Computed values

tin(IV) fluoride (I4$_1$/a) by r²SCAN -> electron density of states mass 0.54 m_e, effective density of conduction states at 300 K 1e+19 per cm³, distance to the next conduction band 3.42 eV, hole mass 4.3 m_e, hole density of states mass 9.5 m_e, effective density of valence states at 300 K 7.4e+20 per cm³
Tl2BaMo2O8 (R-3m) by r²SCAN -> electron density of states mass 7.6 m_e, effective density of conduction states at 300 K 5.3e+20 per cm³, distance to the next conduction band 0.00 eV, hole mass 1.3 m_e, hole density of states mass 2.6 m_e, effective density of valence states at 300 K 1e+20 per cm³